Within r2SCAN, the InAlP2(001)–PdIn interface is found to have an interfacial energy per unit area (γ_int) of 0.784 J m-2.

the InGaP2(001)–K interface was studied in r2SCAN, where its interfacial energy per unit area (γ_int) equals -0.119 J m-2.

the Si(110)–Mg interface was studied in r2SCAN, where its interfacial energy per unit area (γ_int) equals 0.586 J m-2.

Within r2SCAN, the InAlAs2(110)–TaSi2 interface is found to have an interfacial energy per unit area (γ_int) of 1.69 J m-2.

NiSi2 on ZnSe(001) was studied in r2SCAN, where its interfacial energy per unit area (γ_int) equals 0.491 J m-2.

Within r2SCAN, the Ge(110)–LaSi interface is found to have an interfacial energy per unit area (γ_int) of -0.886 J m-2.

Within r2SCAN, the Ga2AsP(001)–Tl interface is found to have an interfacial energy per unit area (γ_int) of 0.790 J m-2.

Within r2SCAN, Os on CdSe(000-1) is found to have an interfacial energy per unit area (γ_int) of 1.75 J m-2.

the Cd2SeTe(001)–Cd interface was studied in r2SCAN, where its interfacial energy per unit area (γ_int) equals 0.423 J m-2.

the AlP(110)–Mo interface was studied in r2SCAN, where its interfacial energy per unit area (γ_int) equals 1.41 J m-2.

the GaAs(100)–PtGe interface was studied in r2SCAN, where its interfacial energy per unit area (γ_int) equals 0.663 J m-2.

Within r2SCAN, the Ge(111)–Ti5Si3 interface is found to have an interfacial energy per unit area (γ_int) of 0.604 J m-2.